{"compound": "In3Sn", "space_group": "I4/mmm", "method": "PBE+D3(BJ)", "remark": "doubtful: the cell and its end members may not have kept one structure", "enthalpy of mixing ΔH_mix with respect to pure I4/mmm indium and I4/mmm tin [meV/atom]": 1.671}